First-principles data

## hydroxylated wurtzite ZnO(0001) (5.6 bridging OH/nm²), O atom (in HO2; bonded to H and O, and to Zn of the surface; donating an H bond to O) of the adsorbed product of the step OH* + H2O2 → OOH* + H2O, adsorption density 0.92 nm⁻²
r2SCAN on r2SCAN+rVV10 geometries results
remark: the slab has an unscreened polarization field; the product may have lower forms
ground-state QTAIM charge of O: -0.75 e

## H-terminated Ge(100)-(2×1) (one H per dimer atom), O atom (in HO3Ru; bonded to Ru, and to Ge of the surface) of reacted RuO4 (split into GeHO3Ru (with GeH from the slab, on Ge) and O (on Ge)), adsorption density 0.78 nm⁻²
r2SCAN on r2SCAN+rVV10 geometries results
remark: other products may be lower
ground-state QTAIM charge of O: -1.00 e

## clean β-Ga2O3(010) surface, O atom (bonded to C, and to 2 Ga of the surface) of intact adsorbed acetic acid, adsorption density 0.73 nm⁻²
r2SCAN on r2SCAN+rVV10 geometries results
remark: the surface is metastable, as it has a lower form; at best metastable, as a reacted form is lower; a bond of the surface opens
ground-state QTAIM charge of O: -1.23 e
O Bader charge (core-hole state, incl. hole charge): -0.74 e
Bader electrons gained by the adsorbate upon core-hole creation (overestimates the charge transfer): 0.38

## α-cristobalite SiO2(101) slab terminated by 2.4 Me3SiO and 2.4 OH groups per nm² of surface, surface O atom (bonded to H and Si, and to Si of the adsorbate; 3.3 Å below the adsorbate-free surface's top heavy atom) beside intact adsorbed SiCl2, adsorption density 0.61 nm⁻²
r2SCAN on r2SCAN+rVV10 geometries results
remark: one of several forms of this termination; at best metastable, as a reacted form is lower
ground-state QTAIM charge of O: -1.52 e
O Bader charge (core-hole state, incl. hole charge): -0.94 e